formula	system	functional	remark	result
SiO₂ on (001) silicon (model 3)	Si atom (bonded to 1 H at 1.48 Å, 1 O at 1.75 Å and 2 Si at 2.29 to 2.33 Å; bonded to the added H; 1.8 Å into the Si from the interface) at a regular Si-Si bond with added H (charge +1; 1.1 Å into the Si from the interface) in a stack	HSE06 ΔSCF	atoms' shifts narrowly missed their lab check; one small model of the interface; the named bond stays whole, and another breaks; the frozen core made Si's shifts 12% too large in test molecules	Si 2p chemical shift relative to the same atom in the absence of the defect 0.94 eV
4H-SiC/SiO₂ heterostructure formed on the polar faces	Si atom (bonded to 4 C at 1.78 to 1.89 Å; 2.6 Å from the defect's centre; 3.6 Å into the 4H-SiC from the interface at the C face (000-1) of 4H-SiC) at interstitial C (charge 0; spin moment 2 μB; 6.1 Å into the 4H-SiC from the interface at the C face (000-1) of 4H-SiC) in a stack	r2SCAN ΔSCF on HSE06 geometries	atoms' shifts narrowly missed their lab check; one small model of the interface; the mean of any spin-split line; the frozen core made Si's shifts 12% too large in test molecules	Si 2p chemical shift relative to the same atom in the absence of the defect -0.46 eV
c-Si	zinc-tin pair (Zn(Si)–Sn(Si)), charge 0, atom: Si with 1 Zn at 2.31 Å and 3 Si at 2.34 to 2.36 Å, 2.3 Å from the defect	r2SCAN ΔSCF	such values missed their lab check; one k-point can split like atoms by about 0.3 eV; the frozen core may make Si's shifts 10 to 20% too large	Si 2p core-level shift relative to the perfect crystal -0.67 eV; Si 2p BE shift due to initial-state effects, relative to the perfect lattice -0.61 eV; final-state term of the Si 2p CLS (referenced to the defect-free bulk) -0.06 eV
SiO₂/Si₀.₇₅Ge₀.₂₅(110) system with the in-plane lattice parameter fixed to that of Si	Si atom (bonded to 4 O at 1.61 to 1.63 Å; 5.5 Å into the amorphous SiO2 from the interface) in a stack	PBEsol ΔSCF on HSE06 geometries	atoms' shifts narrowly missed their lab check; one small model of the interface; the frozen core made Si's shifts 12% too large in test molecules; includes this model's interface dipole	Si 2p binding energy shift relative to the average inside the Si₀.₇₅Ge₀.₂₅ layer 3.60 eV; initial-state Si 2p binding-energy shift with respect to the average line position in the Si₀.₇₅Ge₀.₂₅ interior 1.23 eV; final-state (relaxation) component of the Si 2p chemical shift referenced to the mean peak position inside the Si₀.₇₅Ge₀.₂₅ 2.37 eV